| Formula | Theory | Remark | Result |
|---|---|---|---|
| interface of AlAs1−xSbx (x = 0.125) with In0.4375Al0.375Ga0.1875As on a (110) GaAs0.4375Sb0.5625 substrate | HSE06+SOC | - | conduction band step from AlAs0.875Sb0.125 to In0.4375Al0.375Ga0.1875As -0.476 eV; valence band step from In0.4375Al0.375Ga0.1875As to AlAs0.875Sb0.125 -0.0423 eV; computed bandgap of AlAs0.875Sb0.125 1.63 eV; computed bandgap of In0.4375Al0.375Ga0.1875As 1.11 eV |
| interface of ZnxCd1−xSe (x = 0.5625) with Zn0.8125Cd0.125Mg0.0625S0.125Se0.875 on a (001) MgS substrate | HSE06+SOC | - | conduction band step from Zn0.5625Cd0.4375Se to Zn0.8125Cd0.125Mg0.0625S0.125Se0.875 0.332 eV; valence band step from Zn0.8125Cd0.125Mg0.0625S0.125Se0.875 to Zn0.5625Cd0.4375Se 0.177 eV; computed bandgap of Zn0.5625Cd0.4375Se 1.76 eV; computed bandgap of Zn0.8125Cd0.125Mg0.0625S0.125Se0.875 2.27 eV |
| interface of InxAl1−xN (x = 0.125) with AlxGa1−xN (x = 0.9375) on a (0001) GaN substrate | HSE06+SOC | - | conduction band step from In0.125Al0.875N to Al0.9375Ga0.0625N 0.616 eV; computed bandgap of In0.125Al0.875N 4.34 eV; computed bandgap of Al0.9375Ga0.0625N 4.93 eV |
| interface of In0.125Al0.125Ga0.75As with Al0.1875Ga0.8125As0.9375Sb0.0625 on a (001) GaAs substrate | HSE06+SOC | - | conduction band step from In0.125Al0.125Ga0.75As to Al0.1875Ga0.8125As0.9375Sb0.0625 0.140 eV; valence band step from Al0.1875Ga0.8125As0.9375Sb0.0625 to In0.125Al0.125Ga0.75As -0.0186 eV; computed bandgap of In0.125Al0.125Ga0.75As 1.28 eV; computed bandgap of Al0.1875Ga0.8125As0.9375Sb0.0625 1.40 eV |
| interface of InxAl1−xP (x = 0.375) with Zn0.375Mg0.625S0.5Se0.5 on a (110) Ge substrate | HSE06+SOC | this method failed a lab check: barrier for electrons | conduction band step from In0.375Al0.625P to Zn0.375Mg0.625S0.5Se0.5 0.151 eV |
| interface of GaAs with In0.5625Al0.0625Ga0.375As0.625P0.375 on a (001) GaAs substrate | HSE06+SOC | - | conduction band step from GaAs to In0.5625Al0.0625Ga0.375As0.625P0.375 -0.171 eV; valence band step from In0.5625Al0.0625Ga0.375As0.625P0.375 to GaAs 0.0319 eV; computed bandgap of GaAs 1.30 eV; computed bandgap of In0.5625Al0.0625Ga0.375As0.625P0.375 1.17 eV |
| interface of BaxSr1−xZrO3 (x = 0.5) with LaScO3 on a (001) Ba0.5Sr0.5Zr0.5Sn0.5O3 substrate | a dielectric-dependent hybrid+SOC | this method failed a lab check: barrier for electrons | conduction band step from Ba0.5Sr0.5ZrO3 to LaScO3 1.03 eV |
| In0.5625Al0.4375As0.9375P0.0625/In0.5625Al0.0625Ga0.375As on In0.625Ga0.375As(001) | HSE06+SOC | - | conduction band step from In0.5625Al0.4375As0.9375P0.0625 to In0.5625Al0.0625Ga0.375As -0.433 eV; valence band step from In0.5625Al0.0625Ga0.375As to In0.5625Al0.4375As0.9375P0.0625 -0.210 eV; computed bandgap of In0.5625Al0.4375As0.9375P0.0625 1.28 eV; computed bandgap of In0.5625Al0.0625Ga0.375As 0.641 eV |